| Formula | Symmetry | Case | Theory | Remark | Result |
|---|---|---|---|---|---|
| SiTi | Cmmm | - | DFT-PBEsol | - | volume 14 Å³/atom |
| Pd4V5W3 | I4mm | I4mm order with 33% unlike pairs | DFT-PBEsol | - | volume 14 Å³/atom |
| C14H14N4O6 | P-1 | at 3 GPa | r²SCAN+D3(BJ) | - | min. optical phonon freq. at Γ (imag. as negative) 52.79 cm-1 |
| Lu3PdNi2 | P4/mmm | -2% biaxial strain in the (100) plane | MS0 | - | electronic density of states near the Fermi level (within about 0.2 eV) 0.584 states/eV per atom |
| PuOF | P4/nmm | - | DFT-PBEsol | - | total magnetic moment per atom 1.7 μB/atom |
| Hf3Ru4Zn | R-3m | - | DFT-HSE06 | - | volume 16 Å³/atom |
| Al4Ti3 | I4/mmm | - | AM05 | - | volume 16 Å³/atom |
| In2Ir2PdTi3Zn | Amm2 | - | DFT (LDA) | - | electronic density of states near the Fermi level (within about 0.2 eV) 0.608 states/eV per atom |
| Ag7Pb | Fm-3m | - | DFT-PBEsol | - | formation energy per atom 0.1 eV/atom |
| Cs2CrF4 | I4/mmm | - | HSEsol | not the ground state | electron effective mass m* 0.47 mₑ |
| Pt5W | P4/mmm | - | MS1 | - | volume 15 Å³/atom |
| Co10CuNi | Cm | - | DFT-PBEsol | - | formation energy per atom 0.0 eV/atom |